amorphous Al2O3 with 7.2 OH/nm², reaction O-H* + EtI → O-C2H5* + HI (EtI = iodoethane), 10 Pa gas pressure, 1.11 nm² cell
functional: transition-state theory on ωB97M-V//r²SCAN+rVV10
remark: r2SCAN+rVV10 missed its lab check on sticking probabilities; one patch of a glass that a learned potential made; other bonds change too; the slab has a lower form
lg(r_net / s⁻¹) per site, competing pathways excluded, T = 150 °C: -3.4
lg(r_net / s⁻¹) per site, competing pathways excluded, T = 250 °C: -2.8
lg(r_net / s⁻¹) per site, competing pathways excluded, T = 350 °C: -2.4
lg(r_net / s⁻¹) per site, competing pathways excluded, T = 450 °C: -2.1

amorphous WO3 slab with a surface OH density of 4.1 per nm², modeling the native oxide on tungsten, reaction O-H* + Ru(EtCp)2 → O-Ru(EtCp)* + EtCpH (Ru(EtCp)2 = bis(ethylcyclopentadienyl)ruthenium) at a full inhibitor layer of (dimethylamino)trimethylsilane (bound by SiMe3(NMe2) + H* → SiC3H9* + C2H7N; 2.7 per nm²), 10 Pa gas pressure, 1.46 nm² cell
functional: transition-state theory on optB88-vdW//r²SCAN+rVV10
remark: not checked against measurements; a higher saddle may lie on the way; an unconfirmed saddle; one patch of a glass that a learned potential made; with estimated vibrations
lg(r_net / s⁻¹) per site, competing pathways excluded, T = 150 °C: -31.5
lg(r_net / s⁻¹) per site, competing pathways excluded, T = 250 °C: -25.6
lg(r_net / s⁻¹) per site, competing pathways excluded, T = 350 °C: -21.7

clean W(110) surface, reaction HfCp(NMe2)3 → Hf(C5H5)(NMe2)2* + NMe2* (HfCp(NMe2)3 = (cyclopentadienyl)tris(dimethylamido)hafnium) at a full inhibitor layer of trimethoxy(propyl)silane (bound by Si(nPr)(OMe)3 → SiC5H13O2* + CH2O* + ½ H2; 2.0 per nm²), 10 Pa gas pressure, 1.48 nm² cell
functional: transition-state theory on optB88-vdW//r²SCAN+rVV10
remark: not checked against measurements; from a constrained structure, not a true saddle; the final products' energy is unknown; the inhibitors move aside, over an unknown barrier; with estimated vibrations
lg(r_net / s⁻¹) per site, competing pathways excluded, T = 150 °C: -43.2
lg(r_net / s⁻¹) per site, competing pathways excluded, T = 250 °C: -36.3
lg(r_net / s⁻¹) per site, competing pathways excluded, T = 350 °C: -31.6

amorphous SiO2 with 4.1 OH per nm², reaction [C2H3O2]* + MoF6 → F* + [C2H3O2]MoF5 at a full inhibitor layer of acetic acid (bound by AcOH + OH* → C2H3O2* + H2O; 3.4 per nm²), 1.45 nm² cell, gas at 10 Pa
functional: transition-state theory on optB88-vdW//r²SCAN+rVV10
remark: not checked against measurements; an unconfirmed saddle; one patch of a glass that a learned potential made; the separated products may be too high; the slab has a lower form; with estimated vibrations
lg(r_net / s⁻¹) per site, competing pathways excluded, T = 250 °C: -10.2
lg(r_net / s⁻¹) per site, competing pathways excluded, T = 400 °C: -8.2
lg(r_net / s⁻¹) per site, competing pathways excluded, T = 550 °C: -7.0

clean Ru(0001) surface, reaction Ru(EtCp)(dmpd) → C14H19Ru* + H* (by C-H scission; Ru(EtCp)(dmpd) = (2,4-dimethylpentadienyl)(ethylcyclopentadienyl)ruthenium) at a full inhibitor layer of 3-hexyne (bound by hexyne → C6H9* + ½ H2; 3.2 per nm²), less one molecule per cell,, 10 Pa gas pressure, 1.57 nm² cell
functional: transition-state theory on r²SCAN+rVV10
remark: not checked against measurements; an unconfirmed saddle; assumes that the H is carried off; with estimated vibrations
lg(r_net / s⁻¹) per site, competing pathways excluded, T = 150 °C: -6.2
lg(r_net / s⁻¹) per site, competing pathways excluded, T = 250 °C: -5.3
lg(r_net / s⁻¹) per site, competing pathways excluded, T = 350 °C: -4.6

amorphous HfO2 with 6.7 OH/nm², reaction O-H* + Hf(MeCp)2Me2 → O-Hf(MeCp)2Me* + CH4 (Hf(MeCp)2Me2 = dimethylbis(methylcyclopentadienyl)hafnium), 10 Pa gas pressure, 1.19 nm² cell
functional: transition-state theory on r²SCAN+rVV10
remark: this method missed its lab check on sticking probabilities; a higher saddle may lie on the way; an approximate top, which may be no true saddle; crowded by its periodic images; one patch of a glass that a learned potential made
lg(r_net / s⁻¹) per site, competing pathways excluded, T = 150 °C: 1.1
lg(r_net / s⁻¹) per site, competing pathways excluded, T = 250 °C: 1.5
lg(r_net / s⁻¹) per site, competing pathways excluded, T = 350 °C: 0.8
lg(r_net / s⁻¹) per site, competing pathways excluded, T = 450 °C: 0.3

Si(110), with one H on each top Si atom, reaction Si-H* + SiMe3(NMe2) → Si-SiMe3* + HNMe2 (SiMe3(NMe2) = (dimethylamino)trimethylsilane), 1.25 nm² cell, gas at 10 Pa
functional: transition-state theory on HSE06-D3(BJ)//r²SCAN+rVV10
remark: r2SCAN+rVV10 missed its lab check on sticking probabilities; a higher saddle may lie on the way; the saddle covers only part of the step
lg(r_net / s⁻¹) per site, competing pathways excluded, T = 150 °C: -17.8
lg(r_net / s⁻¹) per site, competing pathways excluded, T = 250 °C: -14.9
lg(r_net / s⁻¹) per site, competing pathways excluded, T = 350 °C: -12.9
lg(r_net / s⁻¹) per site, competing pathways excluded, T = 450 °C: -11.4

amorphous TiO2 with 4.1 OH/nm², reaction MoCl5 → MoCl4* + Cl* at a full inhibitor layer of ethanol (bound by EtOH + OH* → C2H5O* + H2O; 4.1 per nm²), less one molecule per cell,, 10 Pa gas pressure, 1.46 nm² cell
functional: transition-state theory on optB88-vdW//r²SCAN+rVV10
remark: not checked against measurements; from a constrained structure, not a true saddle; one patch of a glass that a learned potential made; the constraint may raise the top; the product can fall back, so it assumes a further step that takes 1 s; with estimated vibrations
lg(r_net / s⁻¹) per site, competing pathways excluded, T = 250 °C: 4.1
lg(r_net / s⁻¹) per site, competing pathways excluded, T = 400 °C: 0.9
lg(r_net / s⁻¹) per site, competing pathways excluded, T = 550 °C: -1.8

clean Mo(110) surface, reaction MoO2(acac)2 → MoO2(acac)2* (between the inhibitors; MoO2(acac)2 = bis(acetylacetonato)dioxomolybdenum) at a full inhibitor layer of bis(dimethylamino)dimethylsilane (bound by SiMe2(NMe2)2 → SiC6H17N2* + ½ H2; 2.0 per nm²), 10 Pa gas pressure, 1.54 nm² cell
functional: transition-state theory on r²SCAN+rVV10
remark: not checked against measurements; from a constrained structure, not a true saddle; the adsorbed precursor is ionized, so this holds only at about one per cell; the inhibitors move aside, over an unknown barrier; the top may be a constrained point on the way into the layer; with estimated vibrations
lg(r_net / s⁻¹) per site, competing pathways excluded, T = 150 °C: -3.1
lg(r_net / s⁻¹) per site, competing pathways excluded, T = 250 °C: -3.0
lg(r_net / s⁻¹) per site, competing pathways excluded, T = 350 °C: -2.9

bare Cu(111), reaction Mo(CO)6 → Mo(CO)5* + CO*, 0.88 nm² cell, gas at 10 Pa
functional: transition-state theory on r²SCAN+rVV10
remark: this method missed its lab check on sticking probabilities; no saddle was found; the product can fall back, so it assumes a further step that takes 1 s
lg(r_net / s⁻¹) per site, competing pathways excluded, T = 150 °C: 4.2
lg(r_net / s⁻¹) per site, competing pathways excluded, T = 250 °C: 3.3
lg(r_net / s⁻¹) per site, competing pathways excluded, T = 350 °C: 0.8
lg(r_net / s⁻¹) per site, competing pathways excluded, T = 450 °C: -1.1

amorphous Si3N4 surface with 4.3 NH2 nm⁻² and 4.3 NH nm⁻², reaction N-H* + MoCl5 → N-MoCl4* + HCl at a full inhibitor layer of acetylacetone (enol) (bound by Hacac + NH2* → C5H7O2* + NH3; 3.4 per nm²), 10 Pa gas pressure, 1.16 nm² cell
functional: transition-state theory on r²SCAN+rVV10
remark: not checked against measurements; from a constrained structure, not a true saddle; its edge-sharing tetrahedra may be unusually reactive; one patch of a glass that a learned potential made; the final products' energy is unknown; the slab has a lower form; with estimated vibrations
lg(r_net / s⁻¹) per site, competing pathways excluded, T = 250 °C: -48.9
lg(r_net / s⁻¹) per site, competing pathways excluded, T = 400 °C: -38.4
lg(r_net / s⁻¹) per site, competing pathways excluded, T = 550 °C: -31.8

a-Si2N2O (NH2: 1.7 nm⁻², OH: 3.4 nm⁻², NH: 3.4 nm⁻²), reaction C3H9OSi* + H* → C3H10OSi at a full inhibitor layer of (dimethylamino)trimethylsilane (bound by SiMe3(NMe2) + H* → SiC3H9* + C2H7N; 2.5 per nm²), supercell area of 1.18 nm²
functional: transition-state theory on HSE06-D3(BJ)//r²SCAN+rVV10
remark: r2SCAN+rVV10 missed its lab check on layers' densities and losses; an upper limit; from a constrained structure, not a true saddle; its edge-sharing tetrahedra may be unusually reactive; one patch of a glass that a learned potential made; the loss may only thin the layer; the slab has a lower form; with estimated vibrations
lg(r_net / s⁻¹) per site, competing pathways excluded, T = 150 °C: -31.7
lg(r_net / s⁻¹) per site, competing pathways excluded, T = 250 °C: -23.1
lg(r_net / s⁻¹) per site, competing pathways excluded, T = 350 °C: -17.2
lg(r_net / s⁻¹) per site, competing pathways excluded, T = 450 °C: -12.9

TiN(111), with a full layer of O in the places of the next N, and H on one O in three, reaction O-H* + HfI4 → O-HfI3* + HI, 0.93 nm² cell, gas at 10 Pa
functional: transition-state theory on r²SCAN+rVV10
remark: this method missed its lab check on sticking probabilities
lg(r_net / s⁻¹) per site, competing pathways excluded, T = 150 °C: 4.0
lg(r_net / s⁻¹) per site, competing pathways excluded, T = 250 °C: 3.9
lg(r_net / s⁻¹) per site, competing pathways excluded, T = 350 °C: 3.7
lg(r_net / s⁻¹) per site, competing pathways excluded, T = 450 °C: 3.2

amorphous InGaZnO4 with 6.9 OH/nm², reaction O-H* + SiMe3(NMe2) → O-SiMe3* + HNMe2 (SiMe3(NMe2) = (dimethylamino)trimethylsilane), 10 Pa gas pressure, 1.16 nm² cell
functional: transition-state theory on HSE06-D3(BJ)//r²SCAN+rVV10
remark: r2SCAN+rVV10 missed its lab check on sticking probabilities; one patch of a glass that a learned potential made; the slab has a lower form
lg(r_net / s⁻¹) per site, competing pathways excluded, T = 150 °C: 0.5
lg(r_net / s⁻¹) per site, competing pathways excluded, T = 250 °C: -0.1
lg(r_net / s⁻¹) per site, competing pathways excluded, T = 350 °C: -0.5
lg(r_net / s⁻¹) per site, competing pathways excluded, T = 450 °C: -0.8

hydroxylated monoclinic ZrO2(-111) with 4.5 bridging OH nm⁻², reaction C3H9Si* + H2O → C3H10OSi + H* at a full inhibitor layer of (dimethylamino)trimethylsilane (bound by SiMe3(NMe2) + H* → SiC3H9* + C2H7N; 3.0 per nm²), 10 Pa gas pressure, 1.33 nm² cell
functional: transition-state theory on rev-vdW-DF2//r²SCAN+rVV10
remark: r2SCAN+rVV10 missed its lab check on layers' densities and losses; a lower path may exist; with estimated vibrations
lg(r_net / s⁻¹) per site, competing pathways excluded, T = 150 °C: -6.4
lg(r_net / s⁻¹) per site, competing pathways excluded, T = 250 °C: -5.2
lg(r_net / s⁻¹) per site, competing pathways excluded, T = 350 °C: -4.4
lg(r_net / s⁻¹) per site, competing pathways excluded, T = 450 °C: -3.8

Cu native-oxide surrogate, Cu2O(100) with 5.6 bridging OH per square nanometer, reaction [C2H5O]* + Ru(EtCp)2 → EtCp* + [C2H5O]Ru(EtCp) (Ru(EtCp)2 = bis(ethylcyclopentadienyl)ruthenium) at a full inhibitor layer of ethanol (bound by EtOH + OH* → C2H5O* + H2O; 5.6 per nm²), 10 Pa gas pressure, 1.43 nm² cell
functional: transition-state theory on optB88-vdW//r²SCAN+rVV10
remark: not checked against measurements; from a constrained structure, not a true saddle; the final products' energy is unknown; with estimated vibrations
lg(r_net / s⁻¹) per site, competing pathways excluded, T = 150 °C: -59.9
lg(r_net / s⁻¹) per site, competing pathways excluded, T = 250 °C: -48.5
lg(r_net / s⁻¹) per site, competing pathways excluded, T = 350 °C: -40.8

amorphous Ta2O5 with 4.7 OH per nm², reaction [C4H9O3P]H* + Hf(NMe2)4 → [C4H9O3P]Hf(NMe2)3* + HNMe2 (Hf(NMe2)4 = tetrakis(dimethylamido)hafnium) at a full inhibitor layer of butylphosphonic acid (bound by BuPO3H2 + OH* → PC4H10O3* + H2O; 4.7 per nm²), less one molecule per cell,, 1.27 nm² cell, gas at 10 Pa
functional: transition-state theory on optB88-vdW//r²SCAN+rVV10
remark: not checked against measurements; one patch of a glass that a learned potential made; the reference layer relaxed to a lower form; the slab has a lower form; with estimated vibrations
lg(r_net / s⁻¹) per site, competing pathways excluded, T = 150 °C: 4.1
lg(r_net / s⁻¹) per site, competing pathways excluded, T = 250 °C: 4.1
lg(r_net / s⁻¹) per site, competing pathways excluded, T = 350 °C: 4.0